Relaxed structures from a DFT study of gaseous CoCp(thf); name: (cyclopentadienyl)(tetrahydrofuran)cobalt

They can include metastable forms and fragments. An ion may have rearranged or come apart. Learned potentials proposed many of the starting structures.

The neutral form of CoCp(thf) (9 C, 1 Co, 13 H and 1 O atoms, triplet), relaxed in ωB97X-D3(BJ):
24
pbc="F F F"
Co 0.324 -0.011 -1.258
C 0.657 -1.949 -2.1
C 0.745 -0.935 -3.109
C -0.524 -0.286 -3.191
C -1.398 -0.896 -2.239
C -0.665 -1.921 -1.568
H 1.446 -2.648 -1.822
H 1.612 -0.728 -3.738
H -0.79 0.513 -3.884
H -2.446 -0.643 -2.075
H -1.054 -2.582 -0.792
C -0.609 1.174 2.694
C 0.843 0.695 2.774
C 1.379 1.055 1.393
O 0.238 0.962 0.507
C -0.985 0.802 1.266
H -1.267 0.697 3.434
H -0.666 2.265 2.837
H 0.878 -0.396 2.926
H 1.418 1.172 3.581
H 1.758 2.09 1.352
H 2.159 0.371 1.027
H -1.308 -0.248 1.176
H -1.746 1.449 0.808

The cation of CoCp(thf) (9 C, 1 Co, 13 H and 1 O atoms, charge +1, quartet), relaxed in ωB97X-D3(BJ):
24
pbc="F F F"
Co -1.024 -0.699 0.29
C -2.849 -1.396 1.099
C -1.893 -1.332 2.162
C -1.524 0.033 2.341
C -2.244 0.814 1.395
C -3.062 -0.063 0.624
H -3.36 -2.294 0.747
H -1.529 -2.176 2.749
H -0.811 0.411 3.075
H -2.18 1.896 1.275
H -3.747 0.232 -0.171
C 2.676 0.98 -0.899
C 2.299 0.205 -2.166
C 1.299 -0.814 -1.647
O 0.619 -0.121 -0.542
C 1.348 1.102 -0.172
H 3.398 0.411 -0.293
H 3.113 1.965 -1.114
H 3.161 -0.28 -2.645
H 1.825 0.869 -2.906
H 0.533 -1.111 -2.378
H 1.784 -1.708 -1.226
H 1.423 1.121 0.923
H 0.746 1.955 -0.521

The anion of CoCp(thf) (9 C, 1 Co, 13 H and 1 O atoms, charge -1, quartet), relaxed in ωB97X-D3(BJ):
24
pbc="F F F"
Co 1.08 -2.012 -0.21
C 0.686 -2.546 -2.484
C 1.622 -1.472 -2.462
C 0.979 -0.328 -1.91
C -0.362 -0.696 -1.579
C -0.538 -2.064 -1.93
H 0.871 -3.555 -2.857
H 2.657 -1.517 -2.808
H 1.43 0.658 -1.778
H -1.127 -0.041 -1.158
H -1.457 -2.641 -1.806
C -0.195 0.77 2.567
C 0.576 1.474 1.446
C -0.524 2.24 0.696
O -1.775 1.648 1.065
C -1.524 0.494 1.875
H 0.303 -0.153 2.899
H -0.342 1.436 3.436
H 1.033 0.713 0.792
H 1.376 2.136 1.814
H -0.559 3.308 0.98
H -0.394 2.18 -0.398
H -1.441 -0.41 1.244
H -2.376 0.377 2.564

The neutral form of Co(thf) (4 C, 1 Co, 8 H and 1 O atoms, quartet), relaxed in ωB97X-D3(BJ):
14
pbc="F F F"
Co 0.871 -0.644 -2.632
C -1.157 0.258 0.171
C -0.295 -0.893 0.743
C 1.14 -0.497 0.378
O 1.007 0.385 -0.751
C -0.134 1.21 -0.458
H -1.757 0.765 0.942
H -1.846 -0.121 -0.598
H -0.559 -1.848 0.265
H -0.413 -1.015 1.829
H 1.636 0.06 1.193
H 1.782 -1.334 0.071
H 0.183 2 0.245
H -0.459 1.674 -1.399

The cation of Co(thf) (4 C, 1 Co, 8 H and 1 O atoms, charge +1, triplet), relaxed in ωB97X-D3(BJ):
14
pbc="F F F"
Co -2.682 1.587 0.7
C 0.491 -0.804 -0.827
C 1.178 -0.176 0.39
C 0.003 0.262 1.246
O -1.045 0.612 0.275
C -0.68 0.132 -1.068
H 0.133 -1.819 -0.594
H 1.148 -0.867 -1.706
H 1.83 -0.88 0.925
H 1.785 0.693 0.091
H 0.197 1.152 1.862
H -0.39 -0.552 1.875
H -1.567 -0.352 -1.501
H -0.402 1.012 -1.667

The anion of Co(thf) (4 C, 1 Co, 8 H and 1 O atoms, charge -1, triplet), relaxed in ωB97X-D3(BJ):
14
pbc="F F F"
Co -2.814 2.293 -0.259
C 0.482 0.336 -0.925
C -0.475 -0.82 -0.56
C -0.269 -0.987 0.952
O 1.038 -0.481 1.223
C 1.139 0.692 0.416
H 1.234 0.015 -1.664
H -0.071 1.198 -1.334
H -1.522 -0.562 -0.79
H -0.211 -1.744 -1.1
H -0.305 -2.031 1.302
H -1.022 -0.392 1.502
H 0.59 1.525 0.895
H 2.206 0.958 0.341
